Computed values

r2SCAN+rVV10 gives the band of the antisymmetric C-H stretch of CH3 bonded to Si (6 modes per cell) at the reacting site after the step O-H* + SiMe3(NMe2) → O-SiMe3* + HNMe2 on OH-terminated α-cristobalite SiO2(101) with 4.9 single Si-OH groups per nm² (1.6 nm² per periodic cell) (remark: such values missed their lab check in r2SCAN+rVV10; the product may have lower forms) a harmonic band position averaged over modes with intensities as weights of 3097 1/cm, an anharmonic wavenumber ν̃_anh (Morse approximation) of 2970 1/cm and an ω_harm (D in place of H) of 2290 1/cm.